Computed values

Q: What does PET-OMAD-S+D3(BJ) (machine-learned potential) give for LuH2Br (R-3m)?
A: The heat of formation is -1.04 eV atom⁻¹.

Q: What does vdW-DF2 give for Ni substituting for Mg in wolframite-type MgWO4 (P2/c) (1 in 8)?
A: The M_tot per cell is 2 Bohr magnetons and the maximum spin magnetic moment on a single atom is 1.567 Bohr magnetons.